Cd2SeS [P-4m2] was studied in DFT (PBEsol), where its Voigt–Reuss–Hill shear modulus equals 16.34 GPa, its VRH Young's modulus equals 44.73 GPa, its mixing energy relative to CdSe and CdS in the F-43m structure equals 5.782 meV per atom, its Poisson's ratio from the Hill-averaged bulk and shear moduli equals 0.369, its longitudinal wave velocity of the polycrystalline aggregate equals 3.865 km s⁻¹ and its polycrystalline shear wave velocity equals 1.761 km s⁻¹.
Cu3In2AlO6 [C2/m] was studied in SCAN, where its computed smallest direct gap equals 1.669 eV.